First-principles data

Calculations on SiSeS (space group P3221) (gap: own, wavelength: 193, period: 100, width: 30, height: 150) with r2SCAN with the gap of VASP's r2SCAN, with independent particles yield a film's refractive index n at 193 nm of 2.13 and a film's extinction coefficient k at 193 nm of 1.20.

With r2SCAN with the gap of HSE06, with independent particles, we obtain for Pd12O6BrCl11 (space group C2) (gap: HSE06, wavelength: 193, period: 100, width: 30, height: 150) a film's refractive index n at 193 nm of 2.16 and a film's extinction coefficient k at 193 nm of 1.16.

Calculations on Ni8Mn4OS11 (space group P63mc) (gap: HSE06, wavelength: 193, period: 100, width: 30, height: 150) with r2SCAN with the gap of HSE06, with independent particles yield a film's refractive index n at 193 nm of 2.43 and a film's extinction coefficient k at 193 nm of 1.36.

With r2SCAN with the gap of HSE06, with independent particles, we obtain for AgKGeS3 (space group Pc) (gap: HSE06, wavelength: 193, period: 100, width: 30, height: 150) a film's refractive index n at 193 nm of 2.33 and a film's extinction coefficient k at 193 nm of 1.18.

Calculations on V2HgO6 (space group C2/m) (gap: HSE06, wavelength: 193, period: 100, width: 30, height: 150) with r2SCAN with the gap of HSE06, with independent particles yield a film's refractive index n at 193 nm of 2.37 and a film's extinction coefficient k at 193 nm of 1.21.

With r2SCAN with the gap of HSE06, with independent particles, we obtain for ordered Ga0.6Al1.4Se3 (space group Cm) (gap: HSE06, wavelength: 193, period: 100, width: 30, height: 150) a film's refractive index n at 193 nm of 2.17 and a film's extinction coefficient k at 193 nm of 1.30.

With r2SCAN+D4 with the gap of HSE06, with independent particles, we obtain for ZrMgTe2I2 (space group P-3m1) (gap: HSE06, wavelength: 193, period: 100, width: 30, height: 150) a film's refractive index n at 193 nm of 2.38 and a film's extinction coefficient k at 193 nm of 1.36.

Calculations on Mn19Co4S14 (space group P-4m2) (gap: HSE06, wavelength: 193, period: 100, width: 30, height: 150) with r2SCAN, with independent particles yield a film's refractive index n at 193 nm of 1.96 and a film's extinction coefficient k at 193 nm of 1.22.